First-principles data

PBEsol gives SrPd4Ag (F-43m) a density of states within about 0.2 eV of the Fermi level of 0.641 states/eV per atom, a shear modulus (Hill average) of 40.85 GPa, a Young's modulus (Hill average) of 110.1 GPa, an elastic constant C11 of 165.8 GPa, an elastic constant C12 of 97.00 GPa and an elastic constant C44 of 45.81 GPa. MS-PBEl gives In3AuSb4 (I-42m) (on the lattice of In3GaSb4) a density of states within about 0.2 eV of the Fermi level of 0.587 states/eV per atom. MACE-MPA-0 (machine-learned potential) gives YZnSbO (R-3m) a volume of 20.3 Å³/atom. LDA gives GePb3 (I-42d) a formation energy of 0.21 eV/atom. LDA gives WGe3O8 (Immm) a density of states within about 0.4 eV of the Fermi level of 0.196 states/eV per atom. MS0 gives KSbSe2 (R-3m) a formation energy of -0.71 eV/atom. HSE06 predicts that SnGeO3 (R3m) (remark: doubtful: it includes the strain energy of another functional's geometry) has a formation energy of -1.27 eV/atom. r²SCAN predicts that Sr2MgBi2 (Cmc21) has a hole mass (harmonic mean over directions) of 0.221 m_e. r²SCAN gives Mg4PdSn (I422) (constrained to the Mg4PdAl lattice) a mean distance to the nearest neighbour of 2.769 Å and a mean distance from the Sn site to its 10 nearest neighbours of 2.804 Å. PBEsol predicts that Y2O2Te (I4/mmm) ((110) in-plane biaxial strain of -1.6%) has a volume of 18.2 Å³/atom. MACE-MPA-0 (machine-learned potential) gives Mg2Zn4S5Se (Pmm2) a formation energy of -0.78 eV/atom. r²SCAN gives FeRu2Co3Ga6 (C2/m) a formation energy of -0.18 eV/atom.